Crystal; System; Theory; Remark; Result
third transition state in the aqueous cleavage of the Ti-O bond of Ti(OSiH3)2(OH)-OSiH3 (a cluster model of a silicate of Ti) by HF; "3 further explicit waters, etchant at 1 mol/L, a path on which the metal first binds the new group; at this point: Ti-O breaks"; ωB97M-V/SMD//B3LYP-D4; -; "Wiberg bond index of the Ti–O bond to the leaving group 0.03; charge of the central Ti in Knizia's intrinsic atomic orbital scheme 1.53 e; IAO charge on the leaving O -0.89 e"
(111) surface of SrF₂; reaction Sr* + 2 F* + 2 CO(g) → Sr vacancy + SrF2(CO)2(g) at a top Sr atom (originally bonded to 7 F), 1.29 nm² cell; HSE06-D3(BJ)//r²SCAN+rVV10; not checked against measurements; overall ΔE per removed atom 6.06 eV
single-layer AlInSeTe₂ with the α-In₂Se₃ structure, layer sequence Te–Al–Se–In–Te from the bottom; the polar form is the one with its fourfold metal below, uniform polarization reversal at fixed lattice, starting with the fourfold metal below and sixfold above, s is the path length over all atoms; r²SCAN+rVV10; not checked against measurements; "E(s) − E(0) at s = 0.36 Å 8.9 meV per 5-atom cell; E(s) − E(0) at s = 0.7 Å 32.3 meV per 5-atom cell; E(s) − E(0) at s = 1.05 Å 66.8 meV per 5-atom cell; E(s) − E(0) at s = 1.4 Å 107.6 meV per 5-atom cell; E(s) − E(0) at s = 1.74 Å 151.3 meV per 5-atom cell; E(s) − E(0) at s = 2.1 Å 198.3 meV per 5-atom cell"
amorphous oxide of In and Ga in the atomic ratio 1:5; "O atom (bonded to 3 Ga; 2.72 Å from the defect) at interstitial H (charge -1; as H on metal; nearest metals Ga at 1.5 Å, Ga at 2.2 Å, Ga at 2.6 Å, Ga at 3.2 Å and Ga at 3.3 Å)"; r2SCAN meta-GGA; "such values missed their lab check; a learned potential made the glass; usually not the lowest form at this charge"; "¹⁷O quadrupolar coupling constant C_Q 4.80 MHz; quadrupolar asymmetry parameter η_Q 0.48"
Al(C2H5)(hfac) adsorbed on Al/Cu-terminated θ-CuAl2(101); hfac: hexafluoroacetylacetonate; r²SCAN+rVV10//rev-vdW-DF2; the same calculation in rev-vdW-DF2 missed its lab check; formation energy w.r.t. Al(s) + CH₄(g) + H₂O(g) + HF(g) + H₂(g) 8.17 eV
short-circuited TiN(111)/Hf₀.₅Zr₀.₅O₂(001)/TiN(111) capacitor with a polar Pca2_1 film and Ti-terminated electrodes; 8 cation planes thick, ordered alloy, rock-salt TiN strained to fit the film, abrupt single-domain model, polarization counted from cubic fluorite, with Ru in place of the metal of the electrode's first plane at its top interface, at the top electrode; TASK on r²SCAN+rVV10 geometries; "the same calculation in r2SCAN+rVV10 missed its lab check; includes any change in the interface's bonding"; change in electron Schottky barrier height on polarization reversal (P away from minus toward the electrode) -1.43 eV
decomposition of surface-bound SiBrCl to surface-bound SiBr and Cl on Si-terminated ZrSi₂(021) (c < a < b); -; optB88-vdW//rev-vdW-DF2; "the same calculation in rev-vdW-DF2 missed its lab check; the saddle is mainly another motion than the bond's breaking"; activation energy from the adsorbed reactant 0.26 eV
baddeleyite (ZrO₂); complex of Ta on the Zr site and Ge on the Zr site (TaZr–GeZr), in its lowest form at each charge; r2SCAN meta-GGA; not checked against measurements; "lowest of the three principal elastic dipole components, charge +1, Fermi level pinned to the VBM (positive = lattice dilation) -20.5 eV; elastic dipole tensor, middle principal component, q = +1, E_F at VBM, positive if the defect expands the lattice -12.1 eV; maximum eigenvalue of the elastic dipole tensor P_ij for q = +1 and E_F = E_VBM (positive = expansive) -2.4 eV"